First-principles data

Crystal, Symmetry, System, Functional, Remark, Result
Ni4Be3Si2, R-3m, -, r2SCAN, -, "r2SCAN square-wire resistivity ρ (w = 8 nm, T = 300 K) 20.7 μΩ cm"
MgPd3B, R-3c, -, r2SCAN, -, calculated E_gap 0.0 eV
MgHfH4, R-3m, -, r2SCAN, -, net spin moment 0.0 μ_B/atom
GdSbSiO6, P312, -, r2SCAN, -, E_form -2.7 eV atom⁻¹
Ba3Ti3O6(BO3)2, P-62m, -, G0W0 with spin-orbit coupling, -, calculated E_gap 4.2 eV
SrAl2Ge2, P-3m1, -, r2SCAN+rVV10, -, B_0 63 GPa
In2Al3BiSb4, R3m, (0001) surface, r2SCAN+rVV10, may be polar, surface energy per unit area 0.8 J/m2
calcium-ferrite-type CaGa2O4, -, -, r2SCAN, -, optical dielectric constant calculated with r2SCAN 3.97
Zn4B6O12Se, I-43m, (110) facet, r2SCAN, may be polar, surface energy per unit area 1.4 J/m2
AlZr6N4, Cmcm, -, r2SCAN, -, mass per unit volume 6.61 g/cc; E_compound − E_competing phases 51 meV/atom; cohesion energy 6.68 eV atom⁻¹; density of states at the Fermi level 0.37 per eV per atom
SrPtH3, C2/c, -, r2SCAN+rVV10, -, B_0 53 GPa
RbMoSbO6, P4_1, temperature: 300, Boltzmann equation in r2SCAN, -, avg. lattice thermal conductivity (LTC) at 300 K with the r2SCAN meta-GGA 1.44 W m-1 K-1; minimum over directions of the lattice thermal conductivity κ_l at 300 K from r2SCAN Boltzmann transport 1.36 W m-1 K-1; κ_L anisotropy (max/min) at 300 K from the r²SCAN phonon BTE 1.18; mean relative phonon linewidth at 300 K (r2SCAN) 3.3 %; ratio of coherence conductivity κ_c to total lattice thermal conductivity κ_L at 300 K (BTE with the r2SCAN functional) 40.00 %